## RbLi2PbF5 (P4/mmm)
DFT-r2SCAN results
effective mass of holes in the a–b plane: 2.9 m_0

## La₂NiScO₆ (P2₁/c, No. 14)
r2SCAN+U results
effective mass of holes at 11° to the a-axis: 4.2 m_0
b-axis hole effective mass: 4.5 m_0
m* of holes at 11° from the normal to (001): 6.7 m_0